First-principles data

HSE06 gives Hf₃PdNiCuAl₃ in #174 a calculated VBM–CBM gap of 0.0 eV.
EV93 predicts that the (11-20) surface of Al4AsSb3 in P3m1 (10.6 Å film) has an electron affinity χ of 3.4 eV.
SCAN gives B5P2AsSb2 in C2 (remark: doubtful: it includes the strain energy of another functional's geometry) an enthalpy of formation of 0.0 eV atom⁻¹.
rev-vdW-DF2 gives the (001) surface of RuPt2 in I4/mmm (17.5 Å film) (remark: doubtful: it includes the strain energy of another functional's geometry) a surface formation energy of 2.0 J/m².
r²SCAN gives VCo₄Ga₃ in #139 an atomic volume of 12 Å³/atom.
MACE-MPA-0+D3(BJ) (machine-learned potential) predicts that Sn₃S₄Se₂ in #146 has an enthalpy of formation of -0.5 eV atom⁻¹.
HSE06 predicts that a neutral Bi-on-Ag antisite in AgZnBi in C2/m (24-atom cell, from the pure elements) (remark: doubtful: it includes the strain energy of another functional's geometry) has a formation energy E_f of 1.4 eV.
HSE06 predicts that arsenic incorporated on the scandium sublattice in thortveitite-type Sc₂Si₂O₇ (1/8 substitution) (remark: doubtful: it includes the strain energy of another functional's geometry) has a substitutional energy of 8.2 eV.
r²SCAN gives NdTeCl in P4/nmm a magnetic moment per atom of 1.0 μB per atom.
SG4 gives Cs2HgSnTe4 in I-42m a calculated VBM–CBM gap of 0.8 eV.
HSE06 predicts that tellurium incorporated on the phosphorus sublattice in Sr₄PSe₂ in #63 (1/6 substitution) has a substitutional energy of -0.6 eV.
r²SCAN+SOC gives Ga4GeSb2Te in I-42m (remark: doubtful: it includes the strain energy of another functional's geometry) an enthalpy of formation of -0.2 eV atom⁻¹.
HSE06 gives a neutral P vacancy (next to 4 Co and 2 Ni) in Co3NiP4 in Pm (32-atom cell) a mean density of states in a window of roughly ±0.4 eV centred on EF of 0.300 states/eV per atom.
r²SCAN gives the (112̄0) SrMgAu₂Zn₂ surface in #164 (4.5-Å-thick slab) a work function of 3.8 eV.
r²SCAN gives the (101) surface of Nb4WSi3 in I4/mcm (11.2 Å film) a work function of 4.0 eV.
r²SCAN+SOC gives ZrCd in P4/nmm a calculated VBM–CBM gap of 0.0 eV.
HSE06 gives chlorine incorporated on the sulfur sublattice (site 1 of 4) in CsCr₅S₈ in #12 (x_Cl = 6.25%) (remark: not the ground state) a calculated largest gap near EF of 1.140 eV, a calculated gap between the highest occupied and lowest unoccupied levels of 0.134 eV, a total spin magnetic moment of the cell of 31 μ_B and a maximum site-projected spin moment of 3.226 μ_B.
HSEsol gives the (112̄0) KTlI₂ surface in #166 (9.8-Å-thick slab) a valence band maximum below the vacuum level of 5.8 eV.
r²SCAN gives a neutral Au vacancy (next to 1 Au and 6 Sn) in Au6CuInSn8 in P-3m1 (48-atom cell) a mean density of states in a window of roughly ±0.4 eV centred on EF of 0.359 states/eV per atom.
HSE06 gives the (001) La₄RhIn surface in #15 (11.2-Å-thick slab) a calculated VBM–CBM gap of 0.0 eV.
HSE06 gives the (010) surface of Ta4Pd in Fmmm (6.7 Å film) a mean density of states in a window of roughly ±0.2 eV centred on EF of 0.663 states/eV per atom.
PET-MAD-S 1.6 (machine-learned potential) gives TiW₄ in #87 (remark: without LO-TO splitting) an ω_max(Γ) of 269 1/cm.
HISS gives a neutral interstitial carbon atom in Ti₅Ru₆Al in #71 (24 atoms per supercell) (remark: doubtful: the average over energy may be far from the value at the Fermi level itself, and can even change the other way) a mean density of states in a window of roughly ±0.4 eV centred on EF of 0.179 states/eV per atom.
r²SCAN gives a neutral silver vacancy defect (site 4 of 4) in Ag₄Al₇ in #1 (33 atoms per supercell) a mean density of states in a window of roughly ±0.4 eV centred on EF of 0.316 states/eV per atom.